Simulation summary

## B2Ni3Y [P6/mmm, hexagonal], lattice fixed to that of YRh3B2
r2SCAN results
elastic tensor component C33: 157.9 GPa
elastic tensor component C44: 70.10 GPa
largest on-site spin moment: 0.000 μB
Hill-averaged Poisson ratio: 0.222
polycrystalline longitudinal elastic wave velocity v_l: 5.129 km s⁻¹
transverse elastic wave velocity in the polycrystal: 3.067 km s⁻¹

## Ge2LaPdPt [I-4m2, tetragonal]
HSE06 results
elastic tensor component C33: 193.3 GPa
elastic tensor component C44: 52.56 GPa
Hill-averaged Poisson ratio: 0.328
polycrystalline longitudinal elastic wave velocity v_l: 4.268 km s⁻¹
transverse elastic wave velocity in the polycrystal: 2.161 km s⁻¹
Debye temperature from elastic constants: 268.4 K

## C3Mn5 [I4/mcm, tetragonal]
r2SCAN results
remark: doubtful: a missing or small moment may come from starting with too little spin, or none
elastic tensor component C33: 526.1 GPa
elastic tensor component C44: 99.17 GPa

## PSb2Sc4Se [P4/mmm, tetragonal], lattice fixed to that of Sc4As2PSe
r2SCAN results
elastic tensor component C33: 301.8 GPa
elastic tensor component C44: 40.01 GPa
Hill-averaged Poisson ratio: 0.282
polycrystalline longitudinal elastic wave velocity v_l: 6.232 km s⁻¹
transverse elastic wave velocity in the polycrystal: 3.435 km s⁻¹
Debye temperature from elastic constants: 420.1 K

## Al4Co3Ni [P4/mmm, tetragonal]
r2SCAN results
elastic tensor component C33: 213.4 GPa
elastic tensor component C44: 158.0 GPa
Hill-averaged Poisson ratio: 0.293
polycrystalline longitudinal elastic wave velocity v_l: 7.096 km s⁻¹
transverse elastic wave velocity in the polycrystal: 3.836 km s⁻¹
Debye temperature from elastic constants: 567.0 K

## FLuO [R-3m, rhombohedral], lattice fixed to that of DyOF
PBEsol results
elastic tensor component C33: 136.4 GPa
elastic tensor component C44: 74.50 GPa
Hill-averaged Poisson ratio: 0.282
polycrystalline longitudinal elastic wave velocity v_l: 4.522 km s⁻¹
transverse elastic wave velocity in the polycrystal: 2.490 km s⁻¹
Debye temperature from elastic constants: 351.1 K

## ordered MoS0.5Se0.5Te [P3m1, trigonal]
rev-vdW-DF2 results
elastic tensor component C33: 49.25 GPa
elastic tensor component C44: 16.51 GPa
Hill-averaged Poisson ratio: 0.211

## YSc2AlC [P4/mmm]
vdW-DF2 results
elastic tensor component C33: 189.3 GPa
elastic tensor component C44: 59.47 GPa
Hill-averaged Poisson ratio: 0.187
polycrystalline longitudinal elastic wave velocity v_l: 7.072 km s⁻¹
transverse elastic wave velocity in the polycrystal: 4.387 km s⁻¹
Debye temperature from elastic constants: 522.9 K

## Ti6CoAu [I4/mmm]
PBEsol results
elastic tensor component C33: 166.1 GPa
elastic tensor component C44: 79.31 GPa
Hill-averaged Poisson ratio: 0.326
polycrystalline longitudinal elastic wave velocity v_l: 5.447 km s⁻¹
transverse elastic wave velocity in the polycrystal: 2.766 km s⁻¹
Debye temperature from elastic constants: 370.4 K

## Mg2AgAlTe4 [I-42m]
vdW-DF-cx results
elastic tensor component C33: 50.22 GPa
elastic tensor component C44: 16.27 GPa
Hill-averaged Poisson ratio: 0.367
polycrystalline longitudinal elastic wave velocity v_l: 3.611 km s⁻¹
transverse elastic wave velocity in the polycrystal: 1.655 km s⁻¹
Debye temperature from elastic constants: 174.5 K

## Ru2YZn3 [P6/mmm, hexagonal]
PBEsol results
elastic tensor component C33: 281.5 GPa
elastic tensor component C44: 61.39 GPa
Hill-averaged Poisson ratio: 0.339
polycrystalline longitudinal elastic wave velocity v_l: 4.984 km s⁻¹
transverse elastic wave velocity in the polycrystal: 2.458 km s⁻¹
Debye temperature from elastic constants: 325.7 K

## hexagonal La2O3
PBEsol results
elastic tensor component C33: 133.2 GPa
elastic tensor component C44: 64.19 GPa
Hill-averaged Poisson ratio: 0.342
polycrystalline longitudinal elastic wave velocity v_l: 5.178 km s⁻¹
transverse elastic wave velocity in the polycrystal: 2.538 km s⁻¹
Debye temperature from elastic constants: 337.0 K
expt.: Debye temperature = 433 K